Simulation summary

According to GGA-PBEsol, Nb3Be2 (space group #127) (remark: not checked against measurements) has a dimensionless electron–phonon coupling λ_el-ph of 0.723, a λ_tr (∥ a) of 0.736, a λ_tr,c of 0.749 and a logarithmic average phonon frequency ω_log of 19.1 meV.
At the GGA-PBEsol level, TiRh3 (space group #221) (remark: not checked against measurements) shows a dimensionless electron–phonon coupling λ_el-ph of 0.385, a λ_tr of 0.391 and a logarithmic average phonon frequency ω_log of 21.2 meV.
According to GGA-PBEsol, LaPt (space group #63) (remark: not checked against measurements) has a dimensionless electron–phonon coupling λ_el-ph of 0.403, a λ_tr (∥ a) of 0.389, a λ_tr (∥ b) of 0.387, a λ_tr,c of 0.374 and a logarithmic average phonon frequency ω_log of 8.53 meV.
According to RPBE, WRh3 (space group #194) (remark: not checked against measurements) has a dimensionless electron–phonon coupling λ_el-ph of 0.393, a λ_tr (∥ a) of 0.385, a λ_tr,c of 0.395 and a logarithmic average phonon frequency ω_log of 19.7 meV.
At the GGA-PBEsol level, NbAu2 (space group #191) (remark: not checked against measurements; the phonons aren't converged; the lattice has imaginary phonons at 295 K in one or more functionals) shows a dimensionless electron–phonon coupling λ_el-ph of 0.242, a λ_tr (∥ a) of 0.209, a λ_tr,c of 0.481 and a logarithmic average phonon frequency ω_log of 15.6 meV.